DFT results

With DFT (r2SCAN), we obtain for the (10-10) trigonal Al<sub>2</sub>Mn<sub>6</sub>MoTi<sub>3</sub> surface (No. 156) a γ<sub>surf</sub> of 2.14 J/m^2.
With DFT (r2SCAN), we obtain for the (201) surface of MnIrSi (Pnma) a γ<sub>surf</sub> of 1.99 J/m^2.